Calculated properties

r²SCAN, from the Fermi surface gives tetragonal Na₂NiRuAs₂ [P4/nmm, tetragonal] an average plasma frequency ωp of 3.54 eV.
r²SCAN+rVV10, from the Fermi surface gives hexagonal palladium monohydride [P6₃/mmc, hexagonal] an average plasma frequency ωp of 6.73 eV.
r²SCAN+rVV10, from the Fermi surface gives monoclinic BaSi₆ [C2/m, monoclinic] an average plasma frequency ωp of 1.25 eV.
r²SCAN, from the Fermi surface predicts that orthorhombic Li₂PtH₂ [Immm, orthorhombic] has an average plasma frequency ωp of 4.42 eV.
r²SCAN, from the Fermi surface gives hexagonal Ca₄Ga₃Si₅ [P6̄m2, hexagonal] an average plasma frequency ωp of 3.85 eV.
r²SCAN, from the Fermi surface gives ZrCu2Si2 [I4/mmm] an average plasma frequency ωp of 2.96 eV.
r²SCAN, from the Fermi surface predicts that cubic Mg₆Ni₁₆P₇ [Fm3̄m, cubic] has an average plasma frequency ωp of 3.45 eV.
r²SCAN, from the Fermi surface predicts that hexagonal Zr₆CoBi₂ [P6̄2m, hexagonal] has an average plasma frequency ωp of 3.09 eV.